Simulation summary

We ran r2SCAN+rVV10//rev-vdW-DF2 on cyclic CH(CH<sub>2</sub>CH<sub>3</sub>)CH<sub>2</sub>CH<sub>2</sub>CH<sub>2</sub>CH<sub>2</sub>CH<sub>2</sub> adsorbed on the Ru(0001) surface (remark: the same calculation in rev-vdW-DF2 missed its lab check) and found that its adsorption energy (negative if bound) is -1.17 eV and its formation energy (against CH4(g) and H2(g)) is 4.54 eV.
When atomic H adsorbed on fluorinated hexagonal La2O3(0001), with 15.0 F per nm² (coverage 0.83 per nm²) is calculated with HSE06-D3//r2SCAN+rVV10 (remark: not checked against measurements; one of several forms of this termination; the surface is metastable, as it has a lower form), the adsorption energy (negative if bound) is -0.76 eV and the adsorption energy (against half a free H2 molecule) is 1.51 eV.
When SiMe3Cl adsorbed on α-cristobalite SiO2(101) with 4.9 single silanols per nm² (0.61 intact molecules per nm²) is calculated with r2SCAN+rVV10 (remark: this method missed its lab check), the adsorption energy (negative if bound) is -0.57 eV.
We ran ωB97M-V//r2SCAN+rVV10 on HfCl<sub>4</sub> on fluorinated α-Al<sub>2</sub>O<sub>3</sub>(1-102) with a terminal F coverage of 8.2 nm⁻² and a bridging F coverage of 8.2 nm⁻² (0.82 intact molecules per nm²) (remark: not checked against measurements; partly dissociated, with a bond stretched by over 18%; the surface is metastable, as it has a lower form; at best metastable, as a reacted form is lower in r2SCAN+rVV10; a bond of the surface opens) and found that its adsorption energy (negative if bound) is -1.91 eV.
When SiCl3N(C(CH3)(NCH(CH3)2))(CH(CH3)2) adsorbed on Co/Si-terminated CoSi(100) is calculated with optB88-vdW//rev-vdW-DF2 (remark: the same calculation in rev-vdW-DF2 missed its lab check; a lower, chelated state may have been missed), the adsorption energy (negative if bound) is -1.06 eV and the formation energy (against CH4(g), NH3(g), SiH4(g), HCl(g) and H2(g)) is 2.47 eV.
We ran RPBE//rev-vdW-DF2 on CH<sub>2</sub>NH adsorbed on the Si-terminated TiSi(210) surface (b < c < a) (remark: the same calculation in rev-vdW-DF2 missed its lab check) and found that its adsorption energy (negative if bound) is -0.77 eV and its formation energy (against CH4(g), NH3(g) and H2(g)) is 1.69 eV.
We ran r2SCAN+rVV10 on W(CO)<sub>6</sub> adsorbed on the bare (111) facet of Ir (0.98 intact molecules per nm²) (remark: this method missed its lab check; at best metastable, as a reacted form is lower in r2SCAN+rVV10) and found that its adsorption energy (negative if bound) is -2.04 eV.
When hydroxylated monoclinic ZrO<sub>2</sub>(-111) (4.5 bridging OH per nm²) with adsorbed W(CO)<sub>6</sub> (0.75 intact molecules per nm²) is calculated with RPBE-D3//r2SCAN+rVV10 (remark: not checked against measurements), the adsorption energy (negative if bound) is -0.53 eV.